Calculated properties

Sn at the (20$\bar{2}$1)[1$\bar{2}$10] symmetric tilt grain boundary of hcp Ru, substituting for Ru 2.4 Å from the boundary plane, one solute atom per 0.72 nm² by DFT-r2SCAN (remark: this method missed its lab check) => solute binding energy relative to a substitutional site in bulk Ru, negative if bound -0.16 eV